Compound  System  Functional  Remark  Isotropic hf interaction constant a of ⁶⁹Ga [MHz]  Axial hyperfine coupling constant b of ⁶⁹Ga (with A∥ = a + 2b) [MHz]
gallium nitride  iron-calcium pair (Fe_Ga–Ca_Ga), charge 0, spin 2, about Cs symmetry, nucleus: Ga with 4 N at 1.92 to 1.96 Å, 3.25 Å from the atom with the most spin, mean of 2 alike  HSE  the isotropic part lacks core polarization  17.7  2.16